First-principles data

[LAK on r2SCAN geometries] low-density amorphous structure of InGaZnO4 at 4.75 grams per cubic centimetre, Ga atom (bonded to 4 O; 3.98 Å from the defect) at an O vacancy holding one H (charge -1; as H on metal; the missing O was bonded to 1 Ga and 2 Zn; nearest metals Ga at 1.8 Å, Zn at 2.3 Å, Zn at 2.7 Å, In at 3.1 Å and Ga at 3.8 Å) (remark: such values missed their lab check; a learned potential made the glass; metals trap two of the electrons, and in HSE06 such forms are almost never as stable as charge +1): nuclear quadrupole coupling constant C_Q of ⁷¹Ga = 35.4 MHz
[LAK on r2SCAN geometries] amorphous In-Ga oxide (In:Ga = 1:1), Ga atom (bonded to 5 O; to 4 O without the defect; 3.46 Å from the defect) at an O vacancy (charge +2; the missing O was bonded to 3 In; nearest metals In at 1.9 Å, In at 2.3 Å, In at 2.4 Å, In at 3.1 Å and Ga at 3.2 Å) (remark: such values missed their lab check; a learned potential made the glass; the sign means little, as η is near 1): nuclear quadrupole coupling constant C_Q of ⁷¹Ga = 21.8 MHz
[LAK on r2SCAN geometries] amorphous In-Ga-Zn-O (In:Ga:Zn = 1:3:2), Ga atom (bonded to 4 O; 2.98 Å from the defect) at an O vacancy holding two H (charge 0; as two H on metals; the missing O was bonded to 2 In and 1 Ga; nearest metals In at 1.8 Å, Ga at 1.8 Å, In at 2.3 Å, Ga at 3.1 Å and Ga at 3.2 Å) (remark: such values missed their lab check; a learned potential made the glass): nuclear quadrupole coupling constant C_Q of ⁷¹Ga = 14.4 MHz
[HSE06 on r2SCAN geometries] a-GaZnO (Ga:Zn = 1:1), Ga atom (neighbours O at 1.82, 1.86 and 1.88 Å; H at 1.57 Å; nearest metal Zn at 3.04 Å; 1.57 Å from the defect) at interstitial H (charge -1; as H on metal; nearest metals Ga at 1.6 Å, Ga at 2.2 Å, Ga at 3.0 Å, Zn at 3.1 Å and Zn at 3.3 Å) (remark: such values missed their lab check; a learned potential made the glass; usually not the lowest form at this charge): nuclear quadrupole coupling constant C_Q of ⁷¹Ga = 13.6 MHz, quadrupolar asymmetry = 0.43
[LAK on r2SCAN geometries] amorphous In-Ga-Zn-O (In:Ga:Zn = 1:3:6), Ga atom (bonded to 4 O at 1.80 to 1.98 Å), defect-free quenched configuration #2 (remark: such values missed their lab check; a learned potential made the glass): nuclear quadrupole coupling constant C_Q of ⁷¹Ga = 30.4 MHz
[r2SCAN with semicore states] Ga2O3 in the amorphous state, Ga atom (bonded to 4 O at 1.83 to 1.90 Å), defect-free quenched configuration #2 (remark: such values missed their lab check; a learned potential made the glass): nuclear quadrupole coupling constant C_Q of ⁷¹Ga = -20.1 MHz
[r2SCAN] amorphous In-Ga-Zn-O (In:Ga:Zn = 3:1:2), Ga atom (bonded to 5 O at 1.86 to 2.28 Å), defect-free quenched configuration #2 (remark: such values missed their lab check; a learned potential made the glass): nuclear quadrupole coupling constant C_Q of ⁷¹Ga = -17.0 MHz, quadrupolar asymmetry = 0.45
[LAK on r2SCAN geometries] amorphous In-Ga-Zn-O (In:Ga:Zn = 2:1:1), Ga atom (bonded to 4 O; 3.55 Å from the defect) at an O vacancy holding one H (charge +1; as H on metal; the missing O was bonded to 2 Ga and 1 Zn; nearest metals Ga at 1.8 Å, Zn at 1.9 Å, Ga at 2.6 Å, Ga at 2.7 Å and Ga at 3.7 Å) (remark: such values missed their lab check; a learned potential made the glass): nuclear quadrupole coupling constant C_Q of ⁷¹Ga = 18.4 MHz